Calculated properties

At the r2SCAN+rVV10//rev-vdW-DF2 level, the surface reaction SiHCl3* → SiHCl2* + Cl* on NiSi (111), Ni/Si-terminated, carrying 6.9 Cl per nm² beforehand (A = 1.16 nm²) (remark: the same calculation in rev-vdW-DF2 missed its lab check on clean surfaces' barriers; the layer rearranges into a higher form than its reference, and a lower one may exist) shows a forward activation barrier from the adsorbed reactant of 2.09 eV, a reverse activation barrier from the separately adsorbed products of 1.94 eV and an apparent activation energy relative to the gas-phase reactant of 1.70 eV.

According to r2SCAN+rVV10//rev-vdW-DF2, the reaction Al(acac)(CH3)* → Al(acac)* + CH3* on Al-terminated NiAl(100) (acac: acetylacetonate) (remark: the same calculation in rev-vdW-DF2 missed its lab check) has a forward activation barrier from the adsorbed reactant of 1.42 eV.

At the RPBE//rev-vdW-DF2 level, the reaction Ru(dmbd)(CO)3* → Ru(dmbd)(CO)2* + CO* on Ru(10-15) precovered with 5.9 O per nm² (1.69 nm² cell, dmbd: 2,3-dimethylbutadiene) (remark: the search may have missed a lower arrangement of the layer) shows a forward activation barrier from the adsorbed reactant of 0.11 eV and an apparent activation energy relative to the gas-phase reactant of -0.13 eV.

According to r2SCAN+rVV10//rev-vdW-DF2, the reaction Ti(CH3)(NH2)Cp2* → Ti(CH3)Cp2* + NH2* on N/Ti-terminated TiN(100) (remark: the same calculation in rev-vdW-DF2 missed its lab check; the barrier may be too low, as DFT didn't follow the whole path) has a forward activation barrier from the adsorbed reactant of 1.02 eV.

At the optB88-vdW//rev-vdW-DF2 level, the reaction Ta(CH3O)4* → Ta(CH3O)3* + CH3O* on N-terminated ε-TaN(10-11) (remark: the same calculation in rev-vdW-DF2 missed its lab check) shows a forward activation barrier from the adsorbed reactant of 0.67 eV.

At the RPBE//rev-vdW-DF2 level, CH3CH2CH* → CH3CH2C* + H* on the Al-terminated D0₂₃ ZrAl3(110) surface shows a forward activation barrier from the adsorbed reactant of 1.33 eV.

According to r2SCAN+rVV10//rev-vdW-DF2, the reaction HfNBr3* → HfNBr2* + Br* on Hf/N-terminated HfN(100) (remark: the same calculation in rev-vdW-DF2 missed its lab check) has a forward activation barrier from the adsorbed reactant of 0.53 eV.

According to r2SCAN+rVV10//rev-vdW-DF2, the PtF6* → PtF5* + F* step on PtSi(011) with Si termination, axes b < a < c, and 2.5 H per nm² preadsorbed (A = 1.58 nm²) (remark: the same calculation in rev-vdW-DF2 missed its lab check on clean surfaces' barriers; it may split as it lands; further bonds break past the saddle) has a forward activation barrier from the adsorbed reactant of 0.10 eV.

At the optB88-vdW//rev-vdW-DF2 level, the reaction Ti(N(CH3)2)2Cl2* → Ti(N(CH3)2)2Cl* + Cl* on Al-terminated γ-TiAl(110) precovered with 7.3 CH3 per nm² (A = 1.37 nm²) (remark: the same calculation in rev-vdW-DF2 missed its lab check on clean surfaces' barriers; the surface itself rearranges; the layer rearranges into a lower form than its reference; an adsorbed state may be short-lived; the barrier may be far too high, as the path may not begin at the reactant's lowest pose; counts from the reactant's rearranged layer) shows a forward activation barrier from the adsorbed reactant of 0.81 eV.

According to RPBE//rev-vdW-DF2, the reaction Mo((CH3)3CN)2(N(CH3)2)2* → Mo((CH3)3CN)(N(CH3)2)2* + (CH3)3CN* on Mo(321) precovered with 16.2 B per nm² (1.67 nm² cell) (remark: an adsorbed state may be short-lived; the barrier may be far too high, as the path may not begin at the reactant's lowest pose; the surface itself rearranges; only an estimate, as no saddle converged) has a forward activation barrier from the adsorbed reactant of 1.01 eV.

According to optB88-vdW//rev-vdW-DF2, the reaction CoCp(CO)2* → Co(cyclo[CCHCHCHCH])(CO)2* + H* on Co/Si-terminated CoSi(100) precovered with 5.1 CH3 per nm² (A = 1.56 nm²) (remark: the same calculation in rev-vdW-DF2 missed its lab check on clean surfaces' barriers) has a forward activation barrier from the adsorbed reactant of 0.32 eV, an apparent activation energy relative to the gas-phase reactant of -1.67 eV and an ETS(covered) − ETS(clean), both relative to the gas phase of 0.35 eV.

At the optB88-vdW//rev-vdW-DF2 level, Al(CH3)2Cl* → Al(CH3)2* + Cl* on Br-precovered Al/Sc-terminated Al3Sc(111) (7.7 Br/nm²) (A = 1.16 nm²) (remark: the same calculation in rev-vdW-DF2 missed its lab check on clean surfaces' barriers; the saddle has no imaginary mode on a rigid slab; the saddle is mainly another motion than the bond's breaking) shows a forward activation barrier from the adsorbed reactant of 1.03 eV.

At the RPBE//rev-vdW-DF2 level, SiH3CH3* → SiH2CH3* + H* on Si-terminated C54-TiSi2(111) with 10.3 Cl/nm² preadsorbed (A = 1.36 nm²) (remark: the surface itself rearranges; the layer rearranges into a lower form than its reference; the layer has a lower arrangement that the search missed; the barrier may be too high, as the path starts above the reactants' lowest state; counts from the reactant's rearranged layer; the top may be too high, as its layer is in a higher form than the reactant's; may include a further rebuilding of the surface; the reactant is unbound in this method, so this means little) shows a forward activation barrier from the adsorbed reactant of 2.26 eV.

At the rev-vdW-DF2 level, the decomposition of adsorbed SiHI2 to adsorbed SiHI and adsorbed I on silicon-terminated HfSi(210) (indexed with b < c < a) (remark: this method missed its lab check; an adsorbate has partly split) shows a forward activation barrier from the adsorbed reactant of 0.11 eV.

According to rev-vdW-DF2, the reaction N(CH3)2* → CH3NCH2* + H* on Al/Cu-terminated η2-CuAl(001) (axes b < c < a) (remark: this method missed its lab check; the barrier may be too low, as DFT didn't follow the whole path) has a forward activation barrier from the adsorbed reactant of 0.82 eV.

At the optB88-vdW//rev-vdW-DF2 level, CH3(ads) → CH2(ads) + H(ads) on RuAl(110) with mixed Al/Ru termination (remark: the same calculation in rev-vdW-DF2 missed its lab check) shows a forward activation barrier from the adsorbed reactant of 0.33 eV.

At the RPBE//rev-vdW-DF2 level, the reaction Mo(cyclo[CCHCHCHCHCH])(C6H6)* → Mo(C6H6)* + cyclo[CCHCHCHCHCH]* on Mo/Si-terminated tetragonal MoSi2(110) shows a forward activation barrier from the adsorbed reactant of 0.69 eV.

According to r2SCAN+rVV10//rev-vdW-DF2, the reaction Rh(acac)(cod)* → Rh(CH3C(O)CHC(CH2)O)(cod)* + H* on Rh(111) precovered with 4.5 C2H5 per nm² (1.57 nm² cell, acac: acetylacetonate, cod: 1,5-cyclooctadiene) (remark: the same calculation in rev-vdW-DF2 missed its lab check on clean surfaces' barriers; the slab's lower magnetic state isn't used) has a forward activation barrier from the adsorbed reactant of 0.81 eV and an apparent activation energy relative to the gas-phase reactant of -0.21 eV.

According to RPBE//rev-vdW-DF2, the reaction Ni(CH3N(CH3)CH2CHN(CH3)CH3)Cl2* → NiCl2* + CH3N(CH3)CH2CHN(CH3)CH3* on Ni(111) (remark: the barrier may be far too high, as the path may not begin at the reactant's lowest pose) has a forward activation barrier from the adsorbed reactant of 1.07 eV.

According to r2SCAN+rVV10//rev-vdW-DF2, cleavage of iodine from surface-bound CH3I, with CH3 and I both staying adsorbed, on Mo5Si3(110) terminated by silicon (remark: the same calculation in rev-vdW-DF2 missed its lab check) has a forward activation barrier from the adsorbed reactant of 0.68 eV and an apparent activation energy relative to the gas-phase reactant of -0.32 eV.

At the r2SCAN+rVV10//rev-vdW-DF2 level, the reaction Ir(EtCp)(chd)* → Ir(EtCp)* + chd* on Ir(111) precovered with 5.6 CO per nm² (1.61 nm² cell, chd: 1,3-cyclohexadiene) (remark: the same calculation in rev-vdW-DF2 missed its lab check on clean surfaces' barriers; the barrier may be too high, as the path starts above the reactants' lowest state; DFT didn't follow the whole path) shows a forward activation barrier from the adsorbed reactant of 1.39 eV.

At the RPBE//rev-vdW-DF2 level, the reaction Co(iPr-amd)2* → Co(CH3CH(CH3)NC(CH2)NCH(CH3)CH3)(iPr-amd)* + H* on Si-terminated CoSi2(111) precovered with 4.0 CH3 per nm² (1.49 nm² cell, iPr-amd: N,N'-diisopropylacetamidinate) (remark: may be bound too weakly, as this method favours another spin; the reactant is unbound in this method, so this means little) shows a forward activation barrier from the adsorbed reactant of 2.26 eV.

At the optB88-vdW//rev-vdW-DF2 level, Si2H6* → 2 SiH3* on Br-precovered, Si-terminated Mo3Si(110) (7.4 Br nm⁻²) (A = 1.35 nm²) (remark: the same calculation in rev-vdW-DF2 missed its lab check on clean surfaces' barriers; the saddle has no imaginary mode on a rigid slab; the layer rearranges into a higher form than its reference, and a lower one may exist; the saddle is mainly another motion than the bond's breaking) shows a forward activation barrier from the adsorbed reactant of 3.57 eV and an apparent activation energy relative to the gas-phase reactant of 3.16 eV.

At the r2SCAN+rVV10//rev-vdW-DF2 level, the reaction Pt(CH3)2(cod)* → Pt(CH2)(CH3)(cod)* + H* on Pt(111) (cod: 1,5-cyclooctadiene) (remark: the same calculation in rev-vdW-DF2 missed its lab check; it probably has a faster way to split) shows a forward activation barrier from the adsorbed reactant of 0.72 eV and an apparent activation energy relative to the gas-phase reactant of -1.95 eV.